First-principles data

Q: What does r2SCAN+rVV10 give for the band of the rock of CH3 bonded to C (mixed with the rock of CH2 bonded to C and O; the highest in wavenumber of 3 such; 3 modes per cell) at the reacting site after the step O-H* + Hf(OEt)4 → O-Hf(OEt)3* + EtOH on OH-terminated α-cristobalite SiO2(101) with 4.9 single Si-OH groups per nm² (computational cell 1.6 nm² in area) (remark: such values missed their lab check in r2SCAN+rVV10; the product may have lower forms)?
A: The ω_harm (lowest mode of the band) is 1167 cm⁻¹ and the ν̃_harm of the band's highest-wavenumber component is 1180 cm⁻¹.